DFT results

Calculations on ordered Al$_{0.25}$In$_{0.75}$ (I4/mmm) with LDA (remark: doubtful: the cell and its end members may not have kept one structure) yield an energy of mixing from In and Al in the I4/mmm structure of 104.9 meV/atom.

Calculations on ordered Al$_{0.5}$In$_{0.5}$ (P4/mmm) with rSCAN (remark: doubtful: the cell and its end members may not have kept one structure) yield an energy of mixing from In and Al in the I4/mmm structure of 212.7 meV/atom.